Task: estimate the DFT-r2SCAN result for Y2SiO4S [Pbcm, no. 57].
Answer: shear modulus 68.7 GPa, E 167 GPa, transverse contraction ratio 0.22, theoretical density 4.48 g/cm³, bulk modulus 95.5 GPa and universal anisotropy index A^U 0.24
Experimentally, Y2SiO4S (phase not stated) has a density of 4.513 g/cm³ (X-ray density).

Task: estimate the DFT-r2SCAN result for the zirconium niobium carbide ZrNb3C4 [Cmmm, no. 65].
Answer: shear modulus 206 GPa, E 500 GPa, transverse contraction ratio 0.21, theoretical density 7.45 g/cm³, bulk modulus 291 GPa and universal anisotropy index A^U 0.14

Q: What does DFT-r2SCAN give for the silver rhodium selenide AgRhSe2 [R-3m, no. 166]?
A: The shear modulus is 18.9 GPa, the E is 52.6 GPa, the transverse contraction ratio is 0.39, the theoretical density is 6.86 g/cm³, the bulk modulus is 76.5 GPa and the universal anisotropy index A^U is 7.5.

Task: estimate the r2SCAN+rVV10 result for YPSe4 [P-1, no. 2].
Answer: shear modulus 11.5 GPa, E 29.2 GPa, transverse contraction ratio 0.27, theoretical density 4.47 g/cm³, bulk modulus 18.6 GPa and universal anisotropy index A^U 3.2